Calculations on the SrRh2As2(100) surface [P2_1/c] (8.4 Å film) with HSE06 yield an electronic density of states near the Fermi level (within about 0.4 eV) of 0.237 states/eV per atom.

With r2SCAN, we obtain for Cd incorporated on the Fe sublattice (Cd(Fe)) in FeIr3 [Pm-3m] (1 in 8) an electronic density of states near the Fermi level (within about 0.4 eV) of 0.924 states/eV per atom, an electron spin polarization in an energy window around E_F of 19.85 % and a max. atomic spin moment m_s of 3.266 Bohr magnetons.

With r2SCAN, we obtain for Cu substituting for Au in LaYAuSi3 [Fmmm] (1 in 4) an electronic density of states near the Fermi level (within about 0.4 eV) of 0.333 states/eV per atom.

With TM, we obtain for a neutral As-on-N antisite in In3GaN2As2 [Cmm2] (32-atom cell) an electronic density of states near the Fermi level (within about 0.4 eV) of 0.141 states/eV per atom.